DFT results

Q: What does r²SCAN+rVV10 give for the etch step (*Ge)(*Si)GeF2 + F2(g) → (*Si)GeF3 + *GeF (F2 breaking the Ge-Ge back bond; once the site has reacted with 1 F2) on Si₀.₅Ge₀.₅(100)(2×1) with two F per dimer (one on each atom) (at the Ge initially bonded to F at 1.72 and 1.78 Å, Si at 2.40 Å and Ge at 2.43 Å, breaking its 2.43 Å bond, 1.22 nm² cell) (remark: one random arrangement of the alloy)?
A: The Ge-F bond length of the shorter new bond in the product structure is 1.77 Å and the equilibrium length of the longer new Ge-F bond in the product is 1.86 Å.